Formula & System & Theory & Remark & Point-defect segregation energy from bulk CuAl$_2$ (negative if exothermic) [eV] \\
\hline
diffusion of the interstitial O along the metastable form of the Σ5 (310)[001] symmetric tilt grain boundary in θ-CuAl2 & - & DFT-r2SCAN & not checked against measurements; metastable, as the host can rebuild around the defect & -0.32 \\
diffusion of the interstitial O along the coincidence interface of Al-terminated θ-CuAl2(001) with two sheets of graphene & commensurate 3:20 surface cells, θ = 15°, ε(graphene) = 3.5%, -0.4% & RPBE+D4 & the same calculation in r2SCAN missed its lab check; an idealized interface; its electronic state is unsure; its dispersion energy is unsure & -0.64 \\
diffusion of the interstitial C along the coincidence interface of Al-terminated θ-CuAl2(001) with O-terminated α-quartz SiO2(0001) & matched at 3:5 surface cells, rotated by 15°, SiO2 strained by 3.5% and -0.4% & DFT-PBEsol & the same calculation in r2SCAN missed its lab check; an idealized interface; some host atoms leave their sites in the lowest form & -0.92 \\